Simulation summary

Compound, Symmetry, Case, Theory, Remark, Result
Ga2O3 in the amorphous phase, -, "O atom (bonded to 4 Ga; 2.63 Å from the defect) at interstitial H (charge -1; as H on metal; nearest metals Ga at 1.6 Å, Ga at 2.1 Å, Ga at 2.8 Å, Ga at 2.8 Å and Ga at 3.5 Å)", DFT (r2SCAN), such values missed their lab check; a learned potential made the glass; usually not the lowest form at this charge, C_Q (e²qQ/h) of ¹⁷O 2.58 MHz; η_Q 0.43
gas-phase abstraction Ir(EtCp)(chd) + OH → Ir(cyclo[CH2CHCHCHCHCH])(EtCp) + H2O, -, "chd: 1,3-cyclohexadiene", ωB97X-D3(BJ), -, internuclear separation of the reacting C–H bond in the first reactant 1.11 Å; BO_Mayer(C–H) of the reacting bond in reactant 1 0.93; Hirshfeld charge q_Ir in reactant 1 0.15 e; q(C) at the reaction center of reactant 1 (Hirshfeld) -0.08 e
cadmoselite (cadmium(II) selenide), -, gallium-on-cadmium substitution, r2SCAN+rVV10 with HSE06 band edges, this method missed its lab check, q_max (stable charge states) 1 e; lowest stable charge state q 0.00 e
NbOI2-type NbOCl2 monolayer, -, "at +4% strain along the metal-oxygen chain axis with the other axis held, uniform polarization reversal at fixed lattice, s is the path length over all atoms", r2SCAN+rVV10, not checked against measurements, energy relative to the start at s = 0.08 Å 10.4 meV per 8-atom cell; energy relative to the start at s = 0.18 Å 106.80 meV per 8-atom cell; energy relative to the start at s = 0.27 Å 185.80 meV per 8-atom cell; energy relative to the start at s = 0.41 Å 52.9 meV per 8-atom cell; energy relative to the start at s = 0.51 Å 25.9 meV per 8-atom cell
amorphous Si3N4 with 4.3 NH2 and 4.3 NH per nm², -, "tetrakis(dimethylamido)hafnium adsorbed on a full inhibitor layer of dichlorodimethylsilane (bound by SiMe2Cl2 + H* → SiC2H6Cl* + HCl; 2.6 per nm²), 1.16 nm² cell", transition-state theory on rev-vdW-DF2//r2SCAN+rVV10, not checked against measurements; one patch of a glass that a learned potential made; the slab has a lower form; with estimated vibrations, "log10[k_des,mol (s⁻¹)] at 150 °C 12.4"
"imidazole adsorbed on hydroxylated monoclinic HfO2(-111), with 2.3 terminal OH and 2.3 bridging OH per nm²", -, "molecular adsorption, coverage 0.76 nm⁻²", HSE06-D3//r2SCAN+rVV10, not checked against measurements, E_ads (negative for stable adsorption) -1.64 eV
"N2 on fully dehydroxylated α-quartz SiO2(0001), closed by siloxane bridges", -, "molecular adsorption, coverage 0.70 nm⁻²", ωB97M-V//r2SCAN+rVV10, not checked against measurements, E_ads (negative for stable adsorption) -0.12 eV
"oxygen-deficient wurtzite ZnO (6.25% of O sites vacant, no charge compensation)", -, "Zn48O45 supercell, cell shape and volume relaxed to zero stress", DFT-PBEsol, not checked against measurements, "static dielectric constant perpendicular to c at fixed strain 10.44; static dielectric constant parallel to c at constant strain, ε_∥^S 11.27"
gas-phase reaction AlH3(NEtMe2) → AlH2(NEtMe2) + H, -, -, a collision-limit estimate on ωB97M-V//PBE0-D3(BJ), not checked against measurements, upper limit of log10 k∞ (k∞ in s⁻¹) at 200 °C -25.2; upper limit of log10 k∞ (k∞ in s⁻¹) at 300 °C -17.8; upper limit of log10 k∞ (k∞ in s⁻¹) at 400 °C -12.7
single Cu atom on free-standing monolayer 1H-WSe2 with a single W vacancy, -, -, HSE06+rVV10 on r2SCAN+rVV10 geometries, not checked against measurements; assumes that the spin changes freely; leaving the opening costs more, "penetration barrier from above, relative to the landing site 0.10 eV; energy barrier for penetration through the sheet from below, measured from the landing site 0.10 eV"
gas-phase DEA reaction AlFCl2 + e⁻ → AlFCl⁻ + Cl, -, -, B2GP-PLYP-D3(BJ)//ωB97X-D3(BJ), not checked against measurements, thermochemical threshold E_th(0 K) 2.81 eV
[Al(N(CH3)2)2(Me-amd)] adsorbed on a (110)-oriented IrAl substrate with a mixed Al/Ir terminating layer, -, "Me-amd: N,N'-dimethylacetamidinate", rev-vdW-DF2, -, ΔZPE_ads 0.12 eV; net atoms-in-molecules (AIM) charge of the adsorbate -0.31 e; work function change upon adsorption at one adsorbate per 1.79 nm² -1.41 eV; highest unscaled harmonic adsorbate frequency ω_max 3067 1/cm
the reaction CH2CHC(O)CHC* + O* → CHCHC(O)CHC* + OH* on Ru(0001), -, -, rev-vdW-DF2, -, "C-H bond length in the transition state (breaking bond) 1.57 Å; H-O bond length in the transition state (forming bond) 1.26 Å; magnitude of the imaginary vibrational wavenumber at the saddle point, slab kept rigid 1508 1/cm; q_Bader(ads) at the TS -1.90 e; ZPE difference between transition state and initial state -0.17 eV"
reaction Si(CH3)2(N(CH3)2)* → N(CH3)2* + Si(CH3)2* on W(110), -, -, optB88-vdW//rev-vdW-DF2, the same calculation in rev-vdW-DF2 missed its lab check, forward activation barrier from the adsorbed reactant 0.70 eV
titanium mononitride, Fm-3m, "freestanding 0.64 nm thick membrane with (100) surface orientation, made, 3 atomic planes, ordered array of 5.6 F adatoms per nm² on the upper surface, at 300 K, current flow in the [011] direction", PBEsol on rescaled r2SCAN geometries, not checked against measurements, ballistic conductance per width G/W at -0.2 eV relative to the Fermi level 7.47 G₀/nm; ballistic conductance per width G/W at -0.1 eV relative to the Fermi level 7.35 G₀/nm; ballistic conductance per width G/W at +0.1 eV relative to the Fermi level 7.65 G₀/nm; ballistic conductance per width G/W at +0.2 eV relative to the Fermi level 8.66 G₀/nm
dissociative attachment of an electron to an isolated Te(SH) molecule yielding SH⁻ and atomic Te, -, -, r2SCAN-D4//ωB97X-D3(BJ), not checked against measurements, thermochemical threshold E_th(0 K) 0.16 eV